| compound | functional | remark | result |
|---|---|---|---|
| As6Ge11Se74Te9 glass | r2SCAN+rVV10 | a learned potential made the glass | density 4.380 g/cm³; Young's modulus 12.814 GPa; mean coordination 2.300; mean bond length 2.417 Å; formation energy -0.027 eV/atom |
| Si0.8Al0.2O1.9 glass | a learned potential | - | density 2.248 g/cm³; number density 67.382 atoms/nm³; mean coordination of the cations 4.016 |
| Ge13Sb17Se11Te59 glass | r2SCAN+rVV10 | a learned potential made the glass | density 5.54 g/cm³ |
| Al0.83Zr0.17O1.585 glass | r2SCAN+rVV10 | a learned potential made the glass | density 3.782 g/cm³; Young's modulus 171.300 GPa; mean coordination of the cations 5.017; mean bond length 1.890 Å; formation energy -3.308 eV/atom |
| Si0.71Sc0.16Mg0.13O1.79 glass | a learned potential | - | density 2.481 g/cm³; number density 70.734 atoms/nm³; mean coordination of the cations 4.307 |
| Si0.92Sc0.08OxNy glass (N/(N+O) = 0.4) | a learned potential | - | density 2.730 g/cm³; number density 79.780 atoms/nm³; mean coordination of the cations 4.102 |
| amorphous Ge30Si30Se40 | r2SCAN+rVV10 | a learned potential made the glass | density 3.977 g/cm³; Young's modulus 39.873 GPa; mean coordination 3.193; mean bond length 2.393 Å; formation energy -0.101 eV/atom |
| Hf19Ni54Ti27 glass | DFT (r2SCAN) | a learned potential made the glass | density 9.21 g/cm³ |
| Al0.25Zn0.09Te0.66O1.785 glass | r2SCAN+rVV10 | a learned potential made the glass | density 5.023 g/cm³; Young's modulus 51.597 GPa; mean coordination of the cations 4.037; mean bond length 1.900 Å; formation energy -1.597 eV/atom |
| amorphous Ge46Te54 oxide | r2SCAN+rVV10 | a learned potential made the glass | density 4.966 g/cm³; Young's modulus 47.841 GPa; mean coordination of the cations 4.125; mean bond length 1.864 Å; formation energy -1.368 eV/atom |
| amorphous Ba45Zn32Si23 oxide | r2SCAN+rVV10 | a learned potential made the glass | density 4.93 g/cm³ |
| amorphous Zr61Si29Y10 oxide | r2SCAN+rVV10 | a learned potential made the glass | density 4.501 g/cm³; Young's modulus 110.614 GPa; mean coordination of the cations 5.655; mean bond length 2.046 Å; formation energy -3.458 eV/atom |
| Si0.78Ca0.22O1.78 glass | r2SCAN+rVV10 | a learned potential made the glass | density 2.497 g/cm³; Young's modulus 67.130 GPa; mean coordination of the cations 4.417; mean bond length 1.856 Å; formation energy -3.062 eV/atom |
| Ge26S35Se39 glass | r2SCAN+rVV10 | a learned potential made the glass | density 3.442 g/cm³; Young's modulus 14.092 GPa; mean coordination 2.517; mean bond length 2.297 Å; formation energy -0.179 eV/atom |
| amorphous In81Ga19 oxide | r2SCAN+rVV10 | a learned potential made the glass | density 6.66 g/cm³ |
| Al0.74Zr0.16Nb0.1O1.68 glass | r2SCAN+rVV10 | a learned potential made the glass | density 3.890 g/cm³; Young's modulus 147.073 GPa; mean coordination of the cations 5.084; mean bond length 1.901 Å; formation energy -3.252 eV/atom |